Computed values

We ran r2SCAN+rVV10 on the band of the C-C stretch of CH3 bonded to C (mixed with the skeletal bend at C bonded to three C and Hf; one mode per cell) at the reacting site after the step O-H* + Hf(MeCp)2Me(OMe) → O-Hf(MeCp)2(OMe)* + CH4 on α-cristobalite SiO2(101) surface with 4.9 single silanol groups per nm² (1.6 nm² cell) (remark: not checked against measurements; the product may have lower forms) and found that its infrared intensity (per cell, field normal to the surface) is 0.0 km/mol.